DFT results

According to HSE06, FrGdO2 (P63/mmc) has a computed band-gap energy of 3.97 eV.
According to HSE06, C₆H₁₄N₂O₉ (C2/c) has a computed band-gap energy of 5.12 eV.